Simulation summary

compound	symmetry	method	avg. distance from Sn to its 2 NNs [Å]	avg. distance from Pb to its 2 NNs [Å]
Sn$_{2}$Pb$_{2}$Si$_{4}$C$_{5}$Ge$_{3}$	Pm	r2SCAN	2.174	2.343
SnPbSi$_{4}$C$_{3}$Ge$_{3}$	Cm	PBEsol	2.433	2.256